Computed values

The reaction O-H* + InMe3 → O-InMe2* + CH4 (InMe3 = trimethylindium) on OH-terminated amorphous SiO₂ (4.1 OH nm⁻²) (supercell area of 1.45 nm²) was studied in r2SCAN+rVV10 (remark: this method missed its lab check on barriers; one patch of a glass that a learned potential made; the slab has a lower form), where its reaction barrier from the adsorbed state equals 0.23 eV and its E_TS relative to the separated reactants equals -0.62 eV.

The reaction PH2(tBu) → PH(tBu)* + H* (opening one of the surface's Si-Si bonds; PH2(tBu) = (tert-butyl)phosphine) on Si(100) (2×1) reconstructed surface with every dimer atom capped by one H (supercell area of 1.18 nm²) was studied in optB88-vdW//r2SCAN+rVV10 (remark: r2SCAN+rVV10 missed its lab check on barriers), where its reaction barrier from the adsorbed state equals 1.09 eV and its E_TS relative to the separated reactants equals 0.64 eV.